ZrTiAs [No. 139], (114)-oriented surface
functional: DFT (r2SCAN)
surface energy: 1.9 J/m²

TmNiSn [No. 62], (101)-oriented surface, treated as non-magnetic
functional: r²SCAN+rVV10
work function: 3.5 eV

ZrTa2B6 [No. 191]
functional: DFT (r2SCAN)
formation energy: -0.8 eV per atom

elpasolite Rb2NaBiF6
functional: AFQMC on cohesion (against r²SCAN)
correction by AFQMC to the cohesive energy: -0.01 eV per atom